- Lu6In2O (space group Fm-3m): r²SCAN mean density of states in a window of roughly ±0.2 eV centred on EF 0.891 states/eV per atom, Hill-averaged Poisson ratio 0.262, polycrystalline longitudinal elastic wave velocity vl 3.576 km/s, isotropic aggregate VS 2.030 km/s, Debye temperature from elastic constants 235.8 K
- CsTiO6I (space group P312, trigonal): PBEsol+DMFT largest persistent d-electron local moment in the paramagnet 0.007 μB, largest unscreened (instantaneous) d-shell local moment 1.146 μB